initially bare Cu(110), then modified (added Br: 8.4 per nm²), recoil ejection of Br from the surface, kick along the outward normal to the Br atom, which has 5 Br-Cu bonds to the surface and lies 0.16 Å below the highest atom, 0.72 nm² cell at 0 K / r2SCAN / average Br-Cu bond length to the surface before the kick 2.73 Å / QTAIM charge of the kicked Br atom prior to the kick -0.43 e / average QTAIM charge of the Cu atoms directly bonded to it before the impulse 0.21 e